At the PBEsol on HSE06 geometries level, the point defect Ni<sub>Zn</sub> in wurtzite zinc monoxide in P6<sub>3</sub>mc (charge +1, spin 3/2, about C3v symmetry, nucleus: Zn with 4 O at 1.96 to 2.03 Å, 3.22 Å from the atom with the most spin, mean of 3 alike) (remark: the isotropic part lacks core polarization) shows an isotropic hyperfine coupling constant of ⁶⁷Zn of -0.67 MHz and a ⁶⁷Zn anisotropic hyperfine constant b (A∥ = a + 2b) of 0.38 MHz. At the HSE level, the point defect P<sub>O</sub> in InGaZnO<sub>4</sub> (indium gallium zinc oxide) in P2/m (Ga and Zn ordered in rows, charge 0, spin 1/2, on the O site with 2 Ga and 2 Zn at a mean 2.03 Å, about Cs symmetry, nucleus: Zn with 4 O at 1.92 to 2.04 Å and 1 P at 2.42 Å, 2.42 Å from the atom with the most spin) (remark: this charge is never the stable one; the isotropic part lacks core polarization) shows an isotropic hyperfine coupling constant of ⁶⁷Zn of 19.0 MHz and a ⁶⁷Zn anisotropic hyperfine constant b (A∥ = a + 2b) of 7.63 MHz.